At the DFT-PBEsol level, RbNaCuP (P21/m) shows a mean bond length at the Rb site for 14-fold coordination of 3.611 Å.